First-principles data

compound	space group	system	theory	result
CrPd3	I4/mmm, no. 139	under an applied pressure of 10 GPa	TM	mean atomic volume 14 Å3/atom
TlInCdGeTe4	I222, no. 23	in the TlInCdGeSe4 lattice	DFT-r2SCAN	D(E) averaged from about 0.2 eV below to about 0.2 eV above E_F 0.108 states/eV per atom
nickel(II) hexachlorostannate(IV)	R-3, no. 148	-	DFT-HSE06	magnetic moment per atom 0.2 μB per atom
BaFe2SnO6	P4/mmm, no. 123	-	DFT-PBEsol	spin polarisation near the Fermi level 7.18 %; largest local spin magnetic moment μ_spin 2.725 μ_B
Mg4Sc5Ni	P4/mmm	+1% uniaxial strain along [001]	DFT-HSE06	theoretical band gap E_g 0.0 eV
In2Al6AsPSb6	Cm, no. 8	(001) plane strained biaxially by -4.5%	mTASK	theoretical band gap E_g 0.6 eV
TaMo2B2	P4/mbm, no. 127	-	HISS	theoretical band gap E_g 0.0 eV
VPd6In	P4/mmm, no. 123	under an applied pressure of 10 GPa	WC	D(E) averaged from about 0.2 eV below to about 0.2 eV above E_F 0.540 states/eV per atom; spin polarisation near the Fermi level 39.95 %; largest local spin magnetic moment μ_spin 0.460 μ_B
W2MoVTe8	P3m1	-1.5% biaxial strain in the (0001) plane	r²SCAN+rVV10	unit-cell edge length a 3.507 Å; cell parameter along the c axis 28.56 Å; D_calc 8.383 g/cm3; average nearest-neighbor distance 2.710 Å; shortest center-to-vertex distance in the Mo coordination polyhedron 2.716 Å; maximum first-shell bond length around molybdenum 2.717 Å
Ga6BP6Sb	R3m, no. 160	-	DFT-r2SCAN	D(E) averaged from about 0.4 eV below to about 0.4 eV above E_F 0.075 states/eV per atom
InAlP2	P3m1, no. 156	-	PET-OMat-S (machine-learned potential)	heat of formation -0.4 eV per atom
CoPd5	C2/m	-	PBEsol+DMFT	maximum long-time d-shell magnetic moment in the paramagnetic phase 1.924 μ_B; maximum equal-time d-shell moment 2.022 μ_B
Fe2Pd7	P-31m, no. 162	-	EAM (force field)	isotropic shear modulus μ (Hill approximation) 55.27 GPa; VRH Young's modulus 151.4 GPa; second-order elastic constant C11 287.5 GPa; second-order elastic constant C12 158.8 GPa; second-order elastic constant C13 137.6 GPa; second-order elastic constant C33 302.6 GPa
Ag8Ga	I4/mmm, no. 139	-	DFT-HSE06	theoretical band gap E_g 0.0 eV
W2AgTe4	P3m1	-	vdW-DF3-opt2	D(E) averaged from about 0.2 eV below to about 0.2 eV above E_F 0.196 states/eV per atom
C16H48Ge4Ga2P2	P-1, no. 2	-	r²SCAN+rVV10	heat of formation -0.2 eV per atom
MgLuCu2	Fm-3m	-	DFT-HSE06	D(E) averaged from about 0.2 eV below to about 0.2 eV above E_F 0.600 states/eV per atom; average Fermi velocity 6.361 10⁵ m/s
Sc6AlSn	P4/mmm, no. 123	-	DFT-HSE06	mean atomic volume 23 Å3/atom
LaAgAuGa2	P4/nmm	-	r²SCAN+rVV10	heat of formation -0.6 eV per atom
iron hemiboride	I4/mcm, no. 140	(001) plane strained biaxially by -1.2%	SevenNet-0 (machine-learned potential)	strain energy 3.607 meV/atom; mean biaxial stress (tension positive) -5.462 GPa
Ga2BPAs2	Imm2	-	DFT-r2SCAN	CBM effective mass 0.30 m_e
Nb2Ru3IrCo2	Pmm2, no. 25	under an applied pressure of 10 GPa	DFT-r2SCAN	mean atomic volume 13 Å3/atom
Ge4SSeTe2	R3m	R3m order with 10% unlike pairs	DFT-PBEsol	mean atomic volume 23 Å3/atom
CoAu3Ta4	P-3m1, no. 164	-	DFT-HSE06	mean atomic volume 19 Å3/atom